Calculated properties

Calculations on one zirconium atom on an unsupported hexagonal BN monolayer with a 21.8° tilt boundary of five- and seven-membered rings, with N-N bonds with RPBE on r2SCAN+rVV10 geometries (remark: the same calculation in r2SCAN+rVV10 missed its lab check; the highest hop lies on one face, not in the crossing) yield an ETS − E_free atom for penetration through the sheet of -0.03 eV and a ΔETS for passing through the sheet (ref. adatom on pristine sheet) of 0.43 eV.
Calculations on the gas-phase reaction MoH2Cp2 + Si(CH3)(OSiH3)3 → MoH2(CH3)Cp + Si(OSiH3)3(cyclo[CHCHCHCHCH]) (second reactant: a molecular model of a methyl; surface modeled: a low-k organosilicate) with ωB97X-D3(BJ) yield an entropy of reaction at 298 K and 1 bar of 41.3 J/(mol K) and a ΔZPE of reaction of -14.9 kJ/mol.
With LAK on r2SCAN geometries, we obtain for a Ga atom (bonded to 5 O; to 4 O without the defect; 3.72 Å from the defect) at an O vacancy holding one H (charge +1; as H on metal; the missing O was bonded to 3 Ga; nearest metals Ga at 1.7 Å, Ga at 2.1 Å, Ga at 2.3 Å, Ga at 3.3 Å and Ga at 3.3 Å) in Ga2O3 in the amorphous phase (remark: such values missed their lab check; a learned potential made the glass) a gallium-71 quadrupolar coupling C_Q of -18.1 MHz.
With HSE06-D3(BJ)//r2SCAN+rVV10, we obtain for the reaction O-SiH(NMe2)2* + OH → O-SiH(NMe2)(OH)* + NMe2 (ligand's substitution by a radical; following O-H* + SiH(NMe2)3 → O-SiH(NMe2)2* + HNMe2; the grafted Si is bonded to one O of the surface) on hydroxylated α-cristobalite SiO2(101) (single silanols, 4.9 OH/nm²) (1.63 nm² supercell) a theoretical thin-slab band gap with surface states for the starting surface of 5.27 eV, a top of the slab's occupied states referenced to vacuum before the step of -6.13 eV, a vacuum-referenced LUMO level of the slab prior to the reaction of -0.86 eV, a theoretical electronic gap of the thin slab model with its surface states in the TS structure of 3.69 eV, a theoretical thin-slab Eg including surface states after reaction and desorption of any gaseous byproduct of 5.85 eV and an ε_HOMO of the product slab relative to the vacuum level after removal of any volatile product of -6.84 eV.
Calculations on the etch step (*Ge)2(*SiCl)GeCl + Cl(g) → Ge-Cl-Si, with the radical bridging the two atoms whose bond has parted (Cl• breaking the Ge-Si dimer bond, from the Ge side) on Si0.5Ge0.5(100)-(2×1), with one Cl on each dimer atom (initial Ge coordination: Cl at 2.16, Ge at 2.44, Ge at 2.45, Si at 2.47 Å, lateral cell area 1.22 nm²) with HSE06-D3(BJ)//r2SCAN+rVV10 (remark: not checked against measurements; its electronic state is in doubt; one random arrangement of the alloy; other bonds change too; without the halogen atom's spin-orbit coupling) yield a product energy with respect to the separated reactants of -1.40 eV.
Calculations on a neutral Bi atom on Si's site in H-terminated Si(001)-(2×1) under −3.0% biaxial strain (2.22 nm² supercell) with r2SCAN+rVV10 (remark: a state is metallic, and so sensitive to the k-mesh) yield a Hirshfeld charge of the Bi atom (in the third atomic layer (between the dimer rows)) of 0.16 e, a Hirshfeld charge of the Bi atom (in the third atomic layer (under a dimer row)) of 0.16 e, a Hirshfeld charge of the Bi atom (in the fourth atomic layer (between the dimer rows)) of 0.16 e, a Hirshfeld charge of the Bi atom (in the fourth atomic layer (under a dimer row)) of 0.15 e, a Hirshfeld charge of the Bi atom (in the sixth atomic layer) of 0.16 e and a Hirshfeld charge of the Bi atom (in the ninth atomic layer) of 0.16 e.
With RPBE//r2SCAN+rVV10, we obtain for the reaction Cr* + F* + Al(CH3)3(g) → Cr(CH3)* + AlF(CH3)2(g) at a top Cr atom (originally bonded to 5 F) on CrF3(01-12) at its fivefold site (1.27 nm² surface cell) (remark: not checked against measurements; its electronic state is in doubt) a reaction energy of the ligand's uptake of -0.08 eV.
With rev-vdW-DF2, we obtain for Mg substituted for one Ta atom 0.6 Å beneath the N-terminated (10-11) surface of ε-TaN a vertical position of Mg above the clean surface's outermost atoms of -0.46 Å, an off-site displacement of Mg of 0.15 Å, a shortest d(Mg–N) of 2.06 Å, a shortest d(Mg–Ta) of 2.84 Å, a Bader charge of the magnesium atom of 1.59 e and a maximal displacement magnitude among host atoms of 0.11 Å.
With r²SCAN, we obtain for the Be_Ga–H_i pair in CuAu-I ordered In0.5Ga0.5As (In and Ga in alternate (001) planes (the real alloy is mostly random), charge 0, Cs symmetry, local vibrational mode: the 4th highest of 6, a bend or wag of H across its bonds to As and Be) (remark: the cell may be too small) a harmonic wavenumber ν̃ of 495 cm^-1 and an ω_harm (defect H → D) of 361 cm^-1.
Calculations on SiICH2CHCH2(ads) → SiCH2CHCH2(ads) + I(ads) on NiSi(010) (Ni/Si termination, b < a < c) with optB88-vdW//rev-vdW-DF2 (remark: not checked against measurements) yield a ΔEr (each adsorbed species calculated separately) of -0.02 eV.
With RPBE//r2SCAN+rVV10, we obtain for the reaction OH(surface) + HCl(g) → Cl(surface) + H2O(g) on hydroxylated α-Al2O3(1-102), with 4.1 terminal OH and 4.1 bridging OH per nm², after replacing 8.2 OH per nm² by Cl (1.22 nm² surface cell) (remark: not checked against measurements; a rebuilt layer, which a real surface needn't reach; the starting surface has a lower form) an average reaction energy from zero to this coverage of 0.18 eV and a mean reaction energy between 5.8 nm⁻² and this coverage of 0.53 eV.
With LAK ΔSCF on r2SCAN geometries, we obtain for a Ga atom (with a share of the trapped electrons; neighbours O at 1.85, 1.87 and 1.89 Å; nearest metal In at 2.79 Å; 1.69 Å from the defect) at an O vacancy (charge 0; the missing O was bonded to 2 In and 1 Ga; nearest metals In at 1.6 Å, Ga at 1.7 Å, In at 2.6 Å, In at 3.3 Å and In at 3.6 Å) in amorphous oxide of In and Ga in the atomic ratio 2:1 (remark: not checked against measurements; a learned potential made the glass) a Ga 2p chemical shift in binding energy, referenced to the average of all Ga sites in the defect-free film of -0.66 eV.
Calculations on the complexation of aqueous [ReO3(OH)(H2O)] by C6H8O7 to form [ReO2(C6H6O7)(OH)(H2O)] with loss of H2O (ligand, in any protonation state: citrate) with PBE0-D3(BJ)/SMD//B3LYP-D4 with no outer waters (remark: not checked against measurements, and ωB97M-V/SMD's mean absolute error on binding constants is 9.3 log units) yield a common logarithm of the reaction equilibrium constant at 25 °C of -1.9.
With HSE, we obtain for a Ge dangling bond (backed by two O and one Ge) with added Cl near the interface of GeO2 on Ge(001) (model 2) (1.2 Å into the amorphous GeO2 from interface 1) (remark: one site in one model; the site was built around H, so may be tight; a lower structure may be missing; not checked against measurements) a binding energy Eb referenced to an isolated Cl atom, positive for a bound state, with the defect charge unchanged at 0 of 3.26 eV, a dissociation energy to release a free Cl atom with the Fermi level at the VBM of Ge (positive if bound) of 2.64 eV, a binding energy referenced to a single Cl atom in vacuum (Fermi level midway between the Ge VBM and CBM, positive for exothermic binding) of 2.97 eV and a binding energy relative to an isolated Cl atom with the Fermi level at the Ge conduction band minimum (positive = bound) of 2.97 eV.
With rev-vdW-DF2//r2SCAN+rVV10, we obtain for C2H4 adsorbed on GaN(0001) with NH2 on 3/4 of the top Ga atoms and NH3 on the remaining 1/4 (molecular adsorption, coverage 0.95 nm⁻²) (remark: not checked against measurements; the slab has an unscreened polarization field) an E_ads (negative for stable adsorption) of -0.20 eV.
Calculations on an O atom (bonded to 3 Ga; 3.63 Å from the defect) at an O vacancy (charge +2; the missing O was bonded to 4 Ga; nearest metals Ga at 2.0 Å, Ga at 2.1 Å, Ga at 2.3 Å, Ga at 2.4 Å and Ga at 3.6 Å) in amorphous oxide of Ga and Zn in the atomic ratio 5:1 with LAK on r2SCAN geometries (remark: such values missed their lab check; a learned potential made the glass) yield a ¹⁷O QCC (C_Q) of 5.28 MHz.